First-principles data

## P at the Ta-terminated Cu(111)/B1-TaN(111) coincidence interface, energetically preferred site, 0.72 nm² of interface per solute atom, 13:9 surface cells matched at 13.9°, mismatch strain of -2.3% and -2.3% taken up by TaN
r²SCAN results
remark: an idealized interface, with no sites tried inside the TaN; the partner has distorted
d_min(P-Cu) at the P solute: 2.25 Å
d_min(P-Ta) at the P solute: 2.41 Å
QTAIM charge of the P solute: -0.69 e
Voronoi cell volume of the P solute: 10.6 Å³